Calculated properties

formula & space group & case & theory & remark & result \\
\hline
Ru(0001) with 1.0 F per nm² on its terrace & - & etch step *RuO2F + *F → RuO2F2(g) (the Ru is an adatom, and takes F from the terrace), 1.01 nm² cell & r²SCAN+rVV10 & not checked against measurements; a structure isn't fully relaxed & reaction energy (to the adsorbed products, before desorption) 0.28 eV; desorption energy of the gaseous product 5.23 eV; reaction energy (to the adsorbed product in its lowest form found) 0.22 eV; desorption energy of the gaseous product (from its lowest adsorbed form found) 5.29 eV \\
InGaZnO$_{4}$ (R3m) containing 3.1×10²¹ cm⁻³ of S_O defects (6.25% of O sites) & - & crystal with Ga and Zn in separate layers, periodic array of neutral dopants, site beside 1 Ga and 3 Zn, at the undoped r2SCAN lattice, site symmetry 3m, no spin-orbit coupling & LAK on r²SCAN geometries & not checked against measurements; another form is close in energy, and other methods may prefer it & number of free carriers per dopant in the host's bands 0.00 \\
PSG with a 1:8 P:Si atomic ratio (modeled as Si$_{32}$P$_{4}$O$_{74}$) & - & reaction P-O + H2O → P-OH + H-O of one molecule with one P-O bond, for one 1.57 Å bond taken as typical, with O (linking 1 P and 1 Si at 132°) displaced from the attacked P (4-fold coordinated by O) & r²SCAN on r²SCAN+rVV10 geometries & the same calculation in r2SCAN+rVV10 missed its lab check on reaction energies; the glass is a bond-switching model & reaction energy (from the free gas and the empty glass, negative if favourable) 0.16 eV \\
interstitial carbon close to the interface of SiO$_{2}$ with the (11-20) face of 4H-SiC & - & in a-SiO$_{2}$, 2.2 Å from interface 1, bonded to 1 O + 1 Si for q = +2 and 1 O + 2 Si for q = -2 & HISS & one site in one model; includes a wider rearrangement of the stack; the same calculation in HSE06 missed its lab check & transition level above valence band of 4H-SiC (+1/0) 0.55 eV \\
gas-phase cleavage of the parent ion SiH$_{3}$I⁺ into the fragment ion SiH$_{3}$⁺ and atomic I & - & - & ωB97M-V//ωB97X-D3(BJ) & not checked against measurements & dissociation energy at 0 K 1.65 eV \\
W & Im-3m & interstitial O, in the lowest form on its migration path & r2SCAN meta-GGA & the same calculation in PBEsol missed its lab check & lowest principal value of the elastic dipole (positive if it expands the crystal) 18.1 eV; middle principal value of the elastic dipole (positive if it expands the crystal) 19.1 eV; highest principal value of the elastic dipole (positive if it expands the crystal) 19.1 eV \\
gas-phase dissociative electron attachment e⁻ + GeMe3(vinyl) → GeMe3 + C2H3⁻ & - & - & PBE0-D3(BJ)//ωB97X-D3(BJ) & not checked against measurements & thermochemical threshold energy at 0 K 3.14 eV \\
gas-phase reaction Al(CH3CH(CH2)CH3)2(hfac) → Al(CF2C(O)CHC(CF3)O)(CH3CH(CH2)CH3) + CH3CH(CH2F)CH3 & - & hfac: hexafluoroacetylacetonate & ωB97M(2)//PBE0-D3(BJ) & not checked against measurements & reaction enthalpy at 298 K 112.6 kJ/mol \\